Relaxed structures from a DFT study of interstitial Pt in In3AlAs4 (P-43m)

They can include metastable forms and reference structures, such as a clean host or a free molecule. Learned potentials proposed many of the starting structures, and made any amorphous part.

A periodic cell (Al6As24In18Pt, charge +4), relaxed in r2SCAN+rVV10:
49
Lattice="-5.9727 -5.9727 5.9727 -5.9727 5.9727 5.9727 -5.9727 0 -11.9455" pbc="T T T"
As -7.39 -1.429 -10.447
As -7.427 1.435 -7.344
In -9.211 -2.907 -6.07
Al -5.973 -0.01 -5.964
In -9.024 3.034 -6.001
As -10.547 -4.577 -4.552
As -7.347 -1.623 -4.599
As -13.369 -1.41 -4.514
As -10.505 1.434 -4.521
As -4.569 1.436 -4.544
In -8.91 -0.048 -3.058
In -11.996 -3.021 -2.973
In -2.958 0.061 -3
In -11.928 2.981 -2.943
In -5.788 -2.856 -2.8
As -10.398 -1.543 -1.559
As -7.41 1.433 -1.486
As -10.545 4.52 -1.38
As -4.426 -1.308 -1.324
As -13.385 1.405 -1.321
Al -11.767 -0.149 -0.196
In -8.946 -3.042 -0.017
Al -5.999 0.045 0.005
In -8.939 2.995 -0.035
Pt -13.232 1.439 1.336
As -7.437 -1.415 1.385
As -13.318 -1.276 1.375
As -10.583 1.402 1.396
As -4.561 1.45 1.437
As -7.422 4.553 1.427
In -6.028 -2.977 2.96
In -11.901 -2.932 3.017
In -8.975 -0.076 3.035
In -2.995 0.036 2.986
In -6.003 2.967 2.977
In -15.042 -0.031 3.079
As -4.656 -1.328 4.469
As -13.293 1.409 4.482
As -7.445 1.445 4.537
As -4.611 4.535 4.535
As -7.381 -4.522 4.57
As -10.496 -1.449 4.593
In -8.944 -3.001 6.004
Al -11.902 -0.041 5.992
Al -6.012 0.049 5.999
In -8.926 2.989 6.022
Al -6.014 5.921 5.964
As -10.529 1.463 7.41
In -9.053 -0.065 8.955

A periodic cell (Al6As24In18Pt, charge +2, atomic moments summing to 1.2 μB), relaxed in r2SCAN+rVV10 with forces of up to 0.16 eV/Å left:
49
Lattice="-5.9727 -5.9727 5.9727 -5.9727 5.9727 5.9727 -5.9727 0 -11.9455" pbc="T T T"
As -7.39 1.387 -7.444
In -8.88 -2.807 -6.007
In -8.991 2.898 -6.014
Al -11.954 -0.009 -5.945
Al -5.974 0.055 -5.941
As -10.582 -4.595 -4.597
As -13.328 -1.502 -4.553
As -7.342 -1.388 -4.491
As -10.534 1.405 -4.503
As -4.553 1.479 -4.524
In -8.946 0.02 -2.969
In -3.027 -0.016 -2.996
In -11.873 3.112 -3.047
In -11.909 -2.947 -2.901
As -13.322 1.381 -1.534
As -10.457 -1.42 -1.38
As -4.547 -1.445 -1.427
As -7.396 1.416 -1.402
As -10.517 4.539 -1.35
Al -5.955 -0.025 0.011
In -8.903 2.98 0.034
In -8.918 -2.979 0.064
Al -11.84 0.045 0.055
Pt -14.354 0.564 0.6
As -13.333 -1.565 1.385
As -1.469 -1.431 1.405
As -4.555 1.426 1.425
As -7.357 -1.438 1.467
As -10.439 1.438 1.481
As -7.399 4.553 1.46
In -5.967 -3.035 2.996
In -8.895 -0.011 3.014
In -3.009 -0.003 2.957
In -11.92 2.959 2.99
In -5.979 2.967 2.983
In -11.848 -2.993 3.146
In -14.852 -0.018 3.192
As -7.425 -4.571 4.512
As -4.571 -1.425 4.529
As -4.526 4.503 4.521
As -10.449 -1.382 4.609
As -7.376 1.424 4.568
As -13.296 1.458 4.63
In -8.972 2.956 5.95
Al -6.02 5.908 5.891
In -8.942 -3.036 5.98
Al -11.915 -0.013 6.043
As -10.481 1.422 7.426
In -8.953 -0.075 8.909

A periodic cell (Al6As24In18Pt), relaxed in r2SCAN+rVV10 with forces of up to 0.17 eV/Å left:
49
Lattice="-5.9727 -5.9727 5.9727 -5.9727 5.9727 5.9727 -5.9727 0 -11.9455" pbc="T T T"
As -7.392 1.427 -7.434
In -8.981 -2.864 -6.024
Al -5.98 0.045 -5.956
In -8.973 2.933 -5.981
As -10.583 -4.555 -4.523
As -7.404 -1.387 -4.543
As -10.549 1.432 -4.52
As -4.564 1.472 -4.521
In -11.921 -2.937 -2.954
In -8.959 0.03 -2.984
In -3.034 -0.017 -2.999
In -11.918 3.129 -3.049
As -13.283 1.442 -1.573
As -4.594 -1.468 -1.475
As -16.451 -1.421 -1.426
As -10.47 -1.423 -1.416
As -7.394 1.418 -1.41
As -10.518 4.527 -1.356
In -8.946 -2.987 0.026
Al -11.893 0.001 -0.003
Al -5.964 -0.027 -0.004
In -8.924 2.966 0.036
Pt -14.226 0.652 0.634
As -13.321 -1.571 1.426
As -7.392 -1.43 1.443
As -1.472 -1.397 1.364
As -10.472 1.405 1.444
As -4.563 1.434 1.418
As -7.402 4.551 1.448
In -12.004 2.922 2.921
In -5.985 -3.007 2.979
In -8.91 0.014 3.007
In -2.987 0.024 2.956
In -5.955 3.007 3
In -11.88 -2.968 3.116
In -14.917 -0.048 3.11
As -7.424 -4.567 4.502
As -4.581 -1.392 4.495
As -10.457 -1.384 4.6
As -13.354 1.428 4.595
As -7.384 1.454 4.56
Al -5.974 -5.958 5.94
In -8.998 2.988 5.945
In -8.938 -3.024 5.973
Al -11.932 0.008 6.016
Al -5.989 0.003 5.988
As -7.394 -1.459 7.388
As -10.502 1.432 7.416
In -8.935 -0.006 8.936

A periodic cell (Al6As24In18Pt, charge -2), relaxed in r2SCAN+rVV10:
49
Lattice="-5.9727 -5.9727 5.9727 -5.9727 5.9727 5.9727 -5.9727 0 -11.9455" pbc="T T T"
In -8.91 -0.04 -8.939
As -7.343 1.515 -7.512
As -10.511 -1.438 -7.377
Al -5.845 0.142 -6.129
In -8.908 2.956 -5.953
In -9.008 -2.958 -5.781
As -10.708 -4.751 -4.758
As -7.235 -1.241 -4.72
As -13.309 -1.442 -4.53
As -10.485 1.397 -4.537
In -3.059 -0.024 -3.095
In -11.723 -2.96 -3.042
Pt -8.952 -2.992 -2.985
In -6.159 -2.959 -2.969
In -8.943 -0.146 -3.006
In -11.91 2.979 -2.987
In -5.978 2.977 -3.012
In -14.83 -0.024 -2.908
As -4.582 -1.44 -1.47
As -7.403 1.395 -1.464
As -10.438 4.593 -1.519
As -13.414 1.542 -1.36
As -10.65 -1.232 -1.284
In -8.883 -2.946 -0.201
In -8.98 2.959 -0.055
Al -5.943 0.011 -0.014
Al -12.043 0.145 0.129
As -10.449 -4.432 1.332
As -7.374 -1.438 1.39
As -4.48 1.383 1.417
As -13.421 -1.386 1.487
As -10.54 1.517 1.508
As -7.407 4.438 1.455
In -8.978 -0.036 2.942
In -5.953 -2.999 2.978
In -14.916 0.219 2.961
In -5.957 2.885 2.967
As -7.434 -4.625 4.431
As -7.433 1.39 4.526
As -4.51 4.434 4.485
As -10.429 -1.535 4.551
As -13.163 1.236 4.718
Al -6.103 5.774 5.801
In -9.044 2.921 5.933
In -8.849 -3.053 5.983
Al -5.975 0.013 5.962
Al -11.793 -0.186 6.109
As -7.464 4.432 7.367
As -10.457 1.348 7.485

A periodic cell (Al6As24In18Pt, charge -1, atomic moments summing to 0.6 μB), relaxed in r2SCAN+rVV10 with forces of up to 0.14 eV/Å left:
49
Lattice="-5.9727 -5.9727 5.9727 -5.9727 5.9727 5.9727 -5.9727 0 -11.9455" pbc="T T T"
In -8.924 -0.022 -8.948
As -7.357 1.484 -7.476
As -10.502 -1.438 -7.389
Al -5.88 0.091 -6.09
In -8.923 2.958 -5.958
In -8.994 -2.984 -5.858
As -10.647 -4.685 -4.689
As -7.297 -1.332 -4.658
As -13.327 -1.439 -4.538
As -10.493 1.396 -4.544
In -3.031 -0.007 -3.063
In -11.798 -2.971 -3.032
Pt -8.951 -2.981 -2.981
In -6.077 -2.973 -2.977
In -8.941 -0.086 -3.004
In -11.91 2.975 -2.99
In -5.978 2.974 -3.002
In -14.861 -0.01 -2.949
As -4.56 -1.434 -1.465
As -7.396 1.394 -1.455
As -10.453 4.575 -1.496
As -13.391 1.496 -1.392
As -10.59 -1.317 -1.345
In -8.895 -2.973 -0.134
Al -5.945 0 -0.01
In -8.969 2.959 -0.046
Al -12.015 0.09 0.09
As -10.476 -4.473 1.36
As -7.38 -1.442 1.397
As -4.495 1.398 1.417
As -7.415 4.467 1.445
As -13.406 -1.406 1.468
As -10.526 1.477 1.471
In -8.96 -0.022 2.949
In -5.956 -2.992 2.98
In -14.915 0.155 2.965
In -5.956 2.922 2.966
As -7.416 -4.596 4.468
As -10.45 -1.504 4.532
As -7.418 1.406 4.524
As -4.503 4.466 4.495
As -13.219 1.299 4.65
Al -6.066 5.813 5.842
In -9.01 2.946 5.938
In -8.883 -3.028 5.978
Al -5.973 0.004 5.955
Al -11.832 -0.152 6.07
As -10.48 1.38 7.448
As -7.441 4.462 7.387

A periodic cell (Al6As24In18Pt, charge +1, atomic moments summing to 0.6 μB), relaxed in r2SCAN+rVV10 with forces of up to 0.13 eV/Å left:
49
Lattice="-5.9727 -5.9727 5.9727 -5.9727 5.9727 5.9727 -5.9727 0 -11.9455" pbc="T T T"
As -7.399 1.398 -7.43
As -10.501 4.523 -7.413
In -8.856 -2.815 -6.051
In -8.978 2.932 -6.007
Al -11.946 -0.007 -5.936
Al -5.958 0.063 -5.949
As -10.653 -4.559 -4.57
As -13.335 -1.485 -4.536
As -7.331 -1.384 -4.517
As -10.51 1.418 -4.52
As -4.551 1.488 -4.523
In -8.922 0.02 -2.991
In -3.031 -0.018 -3.007
In -11.891 3.061 -3.025
In -11.918 -2.936 -2.884
As -13.307 1.376 -1.501
As -4.557 -1.458 -1.444
As -10.424 -1.415 -1.406
As -7.384 1.423 -1.413
As -10.525 4.522 -1.352
In -8.912 -2.986 0.042
Al -11.87 0.003 0.012
Al -5.95 -0.022 0.003
In -8.918 2.955 0.039
Pt -14.453 0.648 0.717
As -13.29 -1.54 1.348
As -4.545 1.425 1.424
As -7.36 -1.438 1.46
As -10.466 1.405 1.46
As -7.402 4.538 1.453
In -5.971 -3.027 3.004
In -8.901 -0.006 3.009
In -2.995 -0.006 2.958
In -11.941 2.939 2.967
In -5.968 2.974 2.99
In -11.872 -2.961 3.118
In -14.798 -0.118 3.205
As -7.434 -4.577 4.51
As -4.569 -1.417 4.529
As -10.447 -1.389 4.608
As -13.294 1.433 4.631
As -7.373 1.423 4.567
Al -6.024 5.922 5.916
In -8.93 -3.024 5.986
Al -11.904 -0.013 6.048
In -8.975 2.957 5.95
As -10.48 1.423 7.439
As -7.434 4.52 7.387
In -8.941 -0.05 8.936

A periodic cell (Al6As24In18Pt, charge +3, atomic moments summing to 0.6 μB), relaxed in r2SCAN+rVV10:
49
Lattice="-5.9727 -5.9727 5.9727 -5.9727 5.9727 5.9727 -5.9727 0 -11.9455" pbc="T T T"
As -7.388 1.372 -7.413
In -8.871 -2.914 -6.075
In -9.122 2.749 -6.085
Al -5.98 0.006 -5.899
As -10.503 -4.446 -4.663
As -4.53 1.471 -4.562
As -7.391 -1.434 -4.523
As -10.582 1.366 -4.505
In -8.931 -0.005 -3.002
In -3.004 0.022 -2.993
In -11.925 3.057 -3.041
In -12.008 -2.944 -2.894
In -5.957 2.935 -2.929
As -4.546 -1.407 -1.453
As -13.316 1.476 -1.504
As -10.449 -1.445 -1.444
As -7.425 1.431 -1.418
As -10.569 4.53 -1.349
Al -11.799 0.13 -0.12
In -8.905 -2.973 0.013
Al -5.961 0.008 -0.014
Al -0.105 0.002 -0.003
In -8.889 3.037 0.027
Pt -15.334 -0.606 0.617
As -13.206 -1.331 1.332
As -7.358 -1.424 1.423
As -1.459 -1.418 1.416
As -10.449 1.466 1.419
As -4.535 1.455 1.408
As -7.358 4.606 1.466
In -3.02 0.001 2.943
In -5.941 -2.997 2.96
In -8.925 -0.009 2.951
In -6.075 2.87 2.955
In -11.899 2.993 2.957
In -15.043 0.106 3.238
As -7.4 -4.512 4.502
As -10.508 -1.402 4.506
As -4.538 -1.418 4.504
As -7.43 1.397 4.59
As -13.293 1.455 4.559
In -8.982 -2.993 5.923
In -8.972 3.02 5.938
Al -5.965 -0.051 5.956
Al -11.887 -0.002 5.985
As -7.382 -1.497 7.349
As -10.479 1.453 7.374
In -8.856 0.055 8.854
As -10.514 -1.305 10.424

A periodic cell (Al6As24In18Pt, charge +2), relaxed in r2SCAN+rVV10 with forces of up to 0.11 eV/Å left:
49
Lattice="-5.9727 -5.9727 5.9727 -5.9727 5.9727 5.9727 -5.9727 0 -11.9455" pbc="T T T"
In -8.77 0.082 -8.979
As -7.355 1.509 -7.36
In -8.905 -2.987 -6.027
Al -5.964 0.023 -5.98
In -8.976 3.011 -5.958
As -10.505 -4.476 -4.575
As -7.442 -1.363 -4.585
As -13.334 4.553 -4.552
As -13.335 -1.416 -4.521
As -4.59 1.445 -4.516
As -10.52 1.468 -4.528
In -11.904 -2.956 -2.975
In -6.035 -2.924 -3.033
In -14.911 -0.015 -2.985
In -8.978 0.021 -2.996
In -3.018 -0.007 -3.04
In -11.917 3.022 -2.965
In -6.023 3.006 -2.981
As -4.55 -1.414 -1.483
As -13.345 1.426 -1.463
As -16.474 -1.396 -1.416
As -10.5 -1.389 -1.41
As -7.436 1.438 -1.418
As -10.501 4.587 -1.43
In -9.032 -3.125 -0.12
Al -5.829 0.133 -0.124
Al -17.877 0.013 0.023
Al -11.958 0.014 0.025
In -8.981 3.002 0.007
As -13.384 -1.415 1.425
As -10.561 1.476 1.438
As -7.431 4.549 1.435
As -4.545 1.521 1.539
As -7.792 -1.522 1.598
Pt -5.731 -0.662 2.202
In -14.931 0.023 2.952
In -5.871 -3.2 3.116
In -9.15 0.109 3.148
In -6.043 3.064 3.068
As -4.569 -1.281 4.497
As -13.338 1.419 4.503
As -7.459 -4.61 4.577
As -10.603 -1.479 4.635
As -7.473 1.497 4.598
In -8.871 -2.929 5.942
Al -11.987 0.002 6.018
Al -6.015 0.091 6.001
In -9.019 3.071 6.017
As -10.483 1.393 7.389

A periodic cell (Al6As24In18Pt, charge +2), relaxed in r2SCAN+rVV10 with forces of up to 0.24 eV/Å left:
49
Lattice="-5.9727 -5.9727 5.9727 -5.9727 5.9727 5.9727 -5.9727 0 -11.9455" pbc="T T T"
As -7.419 1.384 -7.444
In -8.877 -2.743 -6.064
In -9.005 2.929 -6.059
Al -5.994 0.065 -5.948
As -10.618 -4.529 -4.666
As -10.489 1.402 -4.556
As -13.333 -1.484 -4.545
As -7.339 -1.386 -4.499
As -4.573 1.499 -4.545
In -11.823 3.04 -3.054
In -8.927 0.026 -2.987
In -3.035 0.001 -3.015
In -11.936 -2.973 -2.903
In -5.878 2.967 -2.802
As -13.394 1.455 -1.52
As -10.49 -1.382 -1.437
As -4.559 -1.416 -1.435
As -7.428 1.441 -1.387
As -10.538 4.57 -1.384
In -8.97 -2.939 0.026
Al -5.978 -0.006 0.008
In -8.955 3.009 0.036
Al -11.873 0.02 0.067
Pt -14.434 0.629 0.643
As -13.315 -1.551 1.334
As -4.556 1.43 1.411
As -7.409 4.56 1.444
As -7.375 -1.442 1.45
As -10.475 1.44 1.468
In -3.002 -0.012 2.925
In -5.986 -3.04 2.983
In -8.9 0.004 2.991
In -11.924 2.966 3.001
In -5.989 2.967 2.965
In -14.719 -0.141 3.211
As -7.453 -4.554 4.514
As -4.608 -1.395 4.497
As -4.554 4.525 4.495
As -10.469 -1.355 4.594
As -7.391 1.438 4.56
As -13.314 1.476 4.639
In -8.979 2.985 5.937
Al -6.053 5.91 5.876
In -8.959 -2.997 5.978
Al -11.925 0.015 6.043
Al -5.996 0.006 5.993
As -10.481 1.439 7.416
As -7.41 4.508 7.398
In -8.961 -0.05 8.903

A periodic cell (Al6As24In18Pt, charge +1, atomic moments summing to 0.6 μB), relaxed in r2SCAN+rVV10 with forces of up to 0.15 eV/Å left:
49
Lattice="-5.9727 -5.9727 5.9727 -5.9727 5.9727 5.9727 -5.9727 0 -11.9455" pbc="T T T"
As -7.413 1.403 -7.44
In -8.912 -2.796 -6.056
In -8.99 2.935 -6.02
Al -6 0.063 -5.941
As -10.582 -4.547 -4.596
As -13.339 -1.482 -4.539
As -7.37 -1.389 -4.51
As -10.516 1.411 -4.54
As -4.563 1.483 -4.533
In -11.852 3.085 -3.053
In -8.95 0.021 -2.977
In -3.029 -0.006 -3.008
In -11.914 -2.969 -2.918
As -13.355 1.47 -1.552
As -4.568 -1.439 -1.451
As -10.497 -1.391 -1.407
As -7.411 1.433 -1.408
As -10.537 4.566 -1.368
In -8.958 -2.96 0.024
Al -5.971 -0.012 -0.003
In -8.941 2.993 0.022
Al -11.91 0.018 0.053
Pt -14.346 0.623 0.605
As -13.33 -1.575 1.406
As -7.38 -1.437 1.442
As -10.474 1.428 1.45
As -4.555 1.43 1.41
As -7.406 4.551 1.445
In -2.999 -0.002 2.939
In -5.987 -3.025 2.982
In -8.903 0.013 2.987
In -11.95 2.952 2.969
In -5.969 2.98 2.979
In -11.852 -2.982 3.138
In -14.813 -0.092 3.15
As -7.439 -4.561 4.513
As -4.6 -1.394 4.499
As -10.457 -1.36 4.594
As -7.389 1.442 4.557
As -13.335 1.457 4.612
In -8.987 2.978 5.946
Al -6.011 5.946 5.912
In -8.947 -3.004 5.977
Al -11.935 0.01 6.025
Al -5.998 0.002 5.993
As -10.497 1.429 7.414
As -7.426 4.533 7.371
In -8.946 -0.029 8.918
As -10.504 -1.435 10.491

A periodic cell (Al6As24In18Pt, charge +1, atomic moments summing to 0.6 μB), relaxed in r2SCAN+rVV10 with forces of up to 0.13 eV/Å left:
49
Lattice="-5.9727 -5.9727 5.9727 -5.9727 5.9727 5.9727 -5.9727 0 -11.9455" pbc="T T T"
As -10.481 -1.383 -7.398
As -7.496 1.45 -7.381
In -8.97 -2.973 -5.981
Al -5.984 -0.064 -6.041
In -9.024 2.999 -5.911
As -10.483 -4.567 -4.556
As -7.363 -1.459 -4.555
As -10.528 1.38 -4.497
As -13.328 4.509 -4.547
As -4.601 1.304 -4.325
In -11.954 -3.012 -3.092
In -14.915 -0.002 -2.956
In -8.883 -0.027 -3.008
In -11.946 2.945 -2.962
In -2.793 -0.072 -2.937
In -6.018 2.995 -2.916
As -10.598 -1.37 -1.463
As -10.502 4.507 -1.452
As -4.497 -1.399 -1.44
As -13.386 1.431 -1.396
As -7.432 1.403 -1.379
Pt -11.226 -3.608 -0.399
In -8.73 -2.878 -0.043
Al -17.896 -0.008 0.008
Al -5.93 0.022 -0.008
In -8.984 2.972 0.021
Al -11.993 0.002 0.05
As -10.509 1.406 1.439
As -4.528 1.453 1.412
As -7.344 4.498 1.387
As -13.406 -1.439 1.478
As -7.326 -1.373 1.492
In -2.976 -0.025 2.898
In -5.907 -2.989 3.009
In -14.929 0.034 3.039
In -8.959 0.011 3.004
In -11.872 3.002 2.984
In -5.953 2.965 2.998
As -10.504 -1.423 4.546
As -13.292 1.433 4.532
As -4.548 4.54 4.542
As -7.349 -4.507 4.582
As -7.399 1.434 4.551
In -8.957 -2.973 5.961
Al -11.894 0.012 5.989
Al -5.977 0.001 5.974
In -8.951 2.99 5.974
As -7.425 -1.416 7.392
As -10.478 1.429 7.422

A periodic cell (Al6As24In18Pt), relaxed in r2SCAN+rVV10 with forces of up to 0.19 eV/Å left:
49
Lattice="-5.9727 -5.9727 5.9727 -5.9727 5.9727 5.9727 -5.9727 0 -11.9455" pbc="T T T"
As -7.401 1.359 -7.573
As -10.551 -1.502 -7.36
In -8.914 -3.032 -5.978
Al -5.985 -0.018 -5.972
In -9.039 2.952 -6.03
Al -11.935 5.96 -5.941
Pt -6.488 2.375 -5.419
As -10.466 -4.578 -4.55
As -4.375 1.309 -4.551
As -10.534 1.39 -4.566
As -7.401 -1.456 -4.548
In -11.915 -2.994 -3.044
In -14.925 -0.017 -2.98
In -8.962 -0.017 -2.999
In -11.952 2.962 -3.023
In -5.92 2.929 -2.892
In -2.959 -0.092 -2.836
As -13.351 1.403 -1.456
As -10.506 -1.47 -1.431
As -4.595 -1.501 -1.389
As -7.421 1.389 -1.409
As -10.561 4.492 -1.414
In -8.915 -3.016 -0.013
Al -11.946 -0.032 -0.01
Al -6 -0.022 0.017
In -8.961 2.975 -0.001
As -7.397 -1.458 1.447
As -13.403 -1.377 1.439
As -1.45 -1.437 1.433
As -10.505 1.4 1.404
As -4.566 1.427 1.408
As -7.428 4.544 1.435
In -11.943 2.946 2.944
In -5.971 -3.031 2.974
In -3.114 -0.088 2.965
In -8.967 -0.016 2.967
In -5.989 2.982 2.965
In -14.978 -0.041 3.06
As -13.349 1.4 4.516
As -7.406 1.412 4.514
As -4.571 4.544 4.521
As -7.375 -4.552 4.579
As -10.499 -1.43 4.559
In -8.952 -3.002 5.981
Al -11.956 -0.014 5.981
Al -6.003 -0.016 5.961
In -8.947 2.95 5.974
As -7.412 -1.437 7.398
As -10.505 1.397 7.401

A periodic cell (Al6As24In18Pt), relaxed in r2SCAN+rVV10 with forces of up to 0.23 eV/Å left:
49
Lattice="-5.9727 -5.9727 5.9727 -5.9727 5.9727 5.9727 -5.9727 0 -11.9455" pbc="T T T"
As -10.495 -1.417 -7.405
As -7.39 1.433 -7.439
In -8.941 -2.972 -5.975
Al -11.933 0.011 -5.98
Al -5.98 0.013 -5.994
In -8.941 2.957 -5.979
As -10.528 -4.526 -4.585
As -7.394 -1.408 -4.562
As -4.545 1.418 -4.566
As -10.495 1.416 -4.542
As -13.358 4.545 -4.543
In -11.937 -2.976 -3.013
In -8.939 -0.003 -2.981
In -2.983 -0.012 -3.01
In -11.944 2.966 -3.008
In -14.866 -0.091 -2.844
As -7.365 1.431 -1.466
As -4.531 -1.457 -1.44
As -10.525 -1.415 -1.449
As -13.34 1.445 -1.399
As -10.537 4.498 -1.407
In -9.01 -3.001 -0.049
Al -11.918 0.012 0.016
Al -5.958 -0.001 -0.02
Al -0.017 0.006 -0.01
In -8.907 2.966 -0.019
Pt -6.406 -3.559 0.449
As -13.375 -1.427 1.409
As -7.409 -1.349 1.433
As -10.46 1.422 1.412
As -4.512 1.428 1.396
As -7.392 4.542 1.411
In -11.931 -2.978 2.949
In -15.053 -0.089 2.923
In -11.923 2.986 2.919
In -5.955 2.975 2.929
In -5.915 -3.026 3.04
In -8.986 -0.004 3.045
In -2.981 -0.001 2.964
As -13.401 1.373 4.348
As -7.412 -4.556 4.536
As -7.357 1.429 4.508
As -10.538 -1.441 4.55
As -4.574 4.497 4.57
In -8.943 -2.974 5.958
Al -11.949 0.012 5.963
In -8.905 2.97 5.958
As -7.396 -1.415 7.393
As -10.321 1.331 7.416

A periodic cell (Al6As24In18Pt, charge +2), relaxed in r2SCAN+rVV10:
49
Lattice="-5.9727 -5.9727 5.9727 -5.9727 5.9727 5.9727 -5.9727 0 -11.9455" pbc="T T T"
As -7.351 -1.28 -10.505
In -9.017 0.003 -8.891
As -10.493 -1.538 -7.366
As -7.4 1.408 -7.388
Al -5.968 -0.013 -5.982
In -8.864 -3.001 -5.945
Al -11.888 -0.091 -5.947
In -8.894 2.979 -5.944
As -10.453 1.382 -4.58
As -4.565 1.45 -4.559
As -10.385 -4.489 -4.456
As -13.337 -1.454 -4.504
As -7.358 -1.414 -4.513
In -2.846 0.09 -3.223
In -11.931 -3.02 -2.954
In -8.954 -0.028 -2.957
In -11.87 2.895 -3.015
In -14.859 -0.048 -2.924
In -5.969 2.969 -2.945
As -10.532 4.568 -1.473
As -16.426 -1.432 -1.37
As -10.509 -1.449 -1.423
As -4.845 -1.415 -1.35
As -13.32 1.422 -1.418
As -7.435 1.441 -1.411
Pt -2.739 -0.745 -0.699
In -8.956 -2.99 -0.019
Al -11.901 -0.023 0.017
In -8.998 3.016 -0.033
Al -17.698 0.05 0.087
Al -6.101 0.1 0.154
As -10.441 1.393 1.425
As -7.33 4.498 1.37
As -7.432 -1.493 1.491
As -13.325 -1.441 1.457
As -4.58 1.465 1.524
In -11.971 2.861 2.902
In -5.937 -3.043 2.964
In -14.859 -0.017 3.013
In -8.951 -0.039 3.034
In -5.975 3.049 3.079
As -7.294 1.323 4.536
As -10.475 -1.481 4.558
As -13.338 1.412 4.592
As -7.36 -4.586 4.723
Al -11.882 -0.041 5.943
In -8.969 -2.987 6.071
In -8.758 2.709 6.122
As -10.493 1.337 7.456

A periodic cell (Al6As24In18Pt, charge +2), relaxed in r2SCAN+rVV10 with forces of up to 0.21 eV/Å left:
49
Lattice="-5.9727 -5.9727 5.9727 -5.9727 5.9727 5.9727 -5.9727 0 -11.9455" pbc="T T T"
As -7.376 -1.397 -10.498
As -7.41 1.415 -7.434
In -8.998 -3.018 -6.005
Al -11.915 0 -5.98
Al -5.99 0.006 -6.008
In -8.964 2.958 -6.014
As -10.528 -4.545 -4.557
As -7.489 -1.391 -4.61
As -4.587 1.345 -4.48
As -10.514 1.435 -4.548
In -11.966 -3.002 -3.002
In -14.771 -0.075 -2.969
In -2.927 -0.056 -3.006
In -8.999 -0.005 -2.974
In -6.002 2.937 -2.97
In -11.92 3.004 -3.001
As -7.709 -4.446 -1.506
As -10.584 -1.419 -1.447
As -7.405 1.376 -1.435
As -13.352 1.478 -1.435
As -10.503 4.543 -1.421
As -4.575 -1.465 -1.336
In -8.946 2.945 -0.053
Al -17.899 -0.013 -0.016
Al -11.97 0.018 -0.02
In -9.128 -2.922 0.102
Al -6.031 -0.012 0.07
As -13.337 -1.488 1.381
As -10.49 1.408 1.387
As -7.4 4.512 1.381
As -7.475 -1.431 1.479
As -4.57 1.403 1.455
In -11.873 3.11 2.74
In -14.981 -0.141 2.843
In -8.999 0.027 3.037
In -3.006 -0.017 2.99
In -5.947 3.008 2.978
In -6.059 -2.958 3.058
As -10.492 -1.51 4.525
As -4.549 -1.437 4.544
As -7.354 1.414 4.519
As -7.424 -4.595 4.571
Pt -11.617 2.222 5.295
In -8.987 -3.061 5.985
Al -11.78 -0.131 6.046
In -8.792 2.913 6.034
As -7.38 -1.475 7.327
As -10.523 1.473 7.504
As -10.493 -1.399 10.479

A periodic cell (Al6As24In18Pt, charge +2, atomic moments summing to 1.2 μB), relaxed in r2SCAN+rVV10 with forces of up to 0.14 eV/Å left:
49
Lattice="-5.9727 -5.9727 5.9727 -5.9727 5.9727 5.9727 -5.9727 0 -11.9455" pbc="T T T"
As -7.364 -1.399 -10.367
In -9.007 0.012 -8.857
As -7.385 1.416 -7.373
As -10.52 -1.51 -7.35
Al -5.979 -0.035 -5.965
In -8.92 -3.015 -5.93
Al -11.926 -0.065 -5.937
In -8.899 2.981 -5.937
As -10.442 1.364 -4.574
As -10.498 -4.559 -4.513
As -13.35 -1.446 -4.489
As -7.378 -1.442 -4.504
As -4.57 1.428 -4.543
In -2.922 0.003 -3.157
In -11.929 -3.02 -2.961
In -11.827 2.836 -2.952
In -14.877 -0.021 -2.934
In -8.941 -0.036 -2.943
In -5.974 2.966 -2.949
As -16.426 -1.459 -1.405
As -10.513 -1.456 -1.412
As -13.352 1.413 -1.387
As -7.403 1.418 -1.412
As -10.521 4.546 -1.447
As -4.616 -1.415 -1.346
Pt -2.424 -0.601 -0.564
In -8.96 -3.005 0.001
Al -17.823 -0.047 0.004
Al -11.924 -0.031 0.028
In -8.966 2.987 -0.022
Al -6.015 0.053 0.087
As -7.424 -1.452 1.439
As -10.452 1.392 1.421
As -7.34 4.498 1.379
As -13.344 -1.439 1.471
As -4.548 1.439 1.502
In -5.905 -2.967 2.903
In -11.911 2.91 2.933
In -14.902 -0.01 3.005
In -8.947 -0.031 3.012
In -5.967 3.012 3.045
As -10.499 -1.451 4.543
As -7.326 1.35 4.534
As -7.366 -4.442 4.635
As -13.355 1.438 4.558
Al -11.924 -0.02 5.93
In -8.867 2.775 6.031
In -8.997 -2.947 6.063
As -10.509 1.347 7.436

A periodic cell (Al6As24In18Pt, charge +1, atomic moments summing to 0.6 μB), relaxed in r2SCAN+rVV10 with forces of up to 0.16 eV/Å left:
49
Lattice="-5.9727 -5.9727 5.9727 -5.9727 5.9727 5.9727 -5.9727 0 -11.9455" pbc="T T T"
As -7.443 1.406 -7.442
As -10.517 4.502 -7.399
In -9.14 -3.034 -6.068
Al -6.036 -0.001 -6.008
In -8.98 2.916 -5.972
As -7.394 -1.603 -4.612
As -10.62 1.416 -4.591
As -4.432 1.398 -4.575
As -10.563 -4.583 -4.528
Pt -6.637 0.626 -3.582
In -9.157 -0.134 -3.121
In -12.006 -3.006 -3.024
In -2.941 -0.068 -2.989
In -11.996 2.985 -2.997
As -4.55 -1.462 -1.457
As -13.43 1.447 -1.451
As -10.566 4.554 -1.459
As -10.61 -1.447 -1.428
As -7.391 1.417 -1.379
In -8.936 -2.94 -0.106
Al -12.019 0.033 -0.015
Al -5.954 -0.049 0.003
In -9.056 2.992 -0.028
As -7.412 -1.466 1.416
As -13.433 -1.415 1.375
As -10.524 1.374 1.406
As -4.558 1.395 1.426
As -7.409 4.458 1.392
In -11.859 -2.821 2.888
In -2.987 -0.033 2.943
In -5.997 -3.031 2.973
In -14.95 -0.014 2.98
In -8.96 -0.031 2.956
In -11.924 2.911 2.997
In -5.967 2.959 2.983
As -7.397 -4.591 4.535
As -4.614 -1.395 4.487
As -13.385 1.382 4.535
As -7.448 1.424 4.499
As -10.488 -1.431 4.574
Al -6.064 -0.008 5.93
In -8.966 -3.061 5.963
Al -11.975 -0.031 5.988
In -9.001 2.944 5.958
Al -5.983 5.922 5.965
As -7.45 -1.454 7.371
As -10.538 1.389 7.401
As -7.432 4.501 7.366
In -8.988 -0.036 8.953
